Computed values

Q: What does HISS give for Hf-site Sn complexed with O-site C (SnHf–CO) in m-hafnium oxide (O sublattice position coordinated by 4 Hf atoms, mean separation 2.20 Å, total spin magnetization 2 μB (charge state 0), 1 μB (charge state -1), metastable state of the 0 defect) (remark: one charge is never the lowest (negative U); from an extrapolated curve; such barriers missed their lab check, and real ones can be far lower)?
A: The ΔEb for electron capture, q = 0 (classical, from potential energy curves along the configuration coordinate) is 1.17 eV.

Task: estimate the HSE06 result for Ni on Al's site in alpha-Al2O3 (space group R-3c) (net spin 0 μB at charge +1 and 1 μB at charge 0) (remark: such barriers missed their lab check, and real ones can be far lower).
Answer: classical barrier for hole capture at charge state 0 (configuration-coordinate diagram) 0.03 eV and nonradiative hole capture barrier in the Marcus approximation, charge state 0 before capture 0.02 eV

Q: What does HISS give for Mn on Ga's site next to interstitial H in wurtzite GaN (space group P63mc) (net spin 4 μB at charge +1 and 5 μB at charge 0) (remark: from an extrapolated curve; such barriers missed their lab check, and real ones can be far lower)?
A: The classical barrier for hole capture at charge state 0 (configuration-coordinate diagram) is 0.07 eV.

Task: estimate the r²SCAN result for a missing N atom complexed with N-site C (VN–CN) in beta-silicon nitride (space group P63/m) (at N sites with 3 Si neighbors (average 1.73 Å) and 3 Si neighbors (average 1.74 Å), spin moment 1 μB in the +1 charge state and 0 μB in the 0 charge state, with the +1 charge state in a metastable structure) (remark: one charge is never the lowest (negative U); from an extrapolated curve; such barriers missed their lab check, and real ones can be far lower).
Answer: classical barrier for hole capture at charge state 0 (configuration-coordinate diagram) 0.04 eV and nonradiative hole capture barrier in the Marcus approximation, charge state 0 before capture 0.04 eV

Q: What does DD-r²SCAN give for Li on Al's site in wurtzite AlN (space group P63mc) (net spin 3 μB at charge +1 and 2 μB at charge 0, in a metastable form at charge 0) (remark: the spin is unsure; the carrier changes its orbital on the way; from an extrapolated curve; such barriers missed their lab check, and real ones can be far lower)?
A: The classical barrier for hole capture at charge state 0 (configuration-coordinate diagram) is 0.01 eV.

Q: What does DD-r²SCAN give for a F interstitial defect complexed with substitutional Ge (F_i–Ge_Si) in c-silicon (total magnetic moment 1 μB for q = 0 and 0 μB for q = -1, metastable configuration at q = -1) (remark: one charge is never the lowest (negative U); it has rearranged away from the named sites; the pair isn't bound at some charges; one charge would lose its carrier to a band; such barriers missed their lab check, and real ones can be far lower)?
A: The ΔEb for electron capture, q = 0 (classical, from potential energy curves along the configuration coordinate) is 0.05 eV, the Marcus barrier for electron capture in charge state 0 is 0.05 eV and the nonradiative hole capture barrier in the Marcus approximation, charge state -1 before capture is 2.01 eV.